{"compound": "Mn2CoIn", "space_group": "F-43m", "system": "under biaxial strain of -1.5% in the (111) plane", "method": "CHGNet 0.3.0 (machine-learned potential)", "remark": "not the ground state", "lowest optical phonon at the zone centre (negative if imaginary) [cm⁻¹]": 135.8}
{"compound": "Al2S2IBr", "space_group": "Cm", "system": "+1.2% shear strain between [010] and [100]", "method": "r2SCAN+D3(BJ)", "lowest optical phonon at the zone centre (negative if imaginary) [cm⁻¹]": 38.90}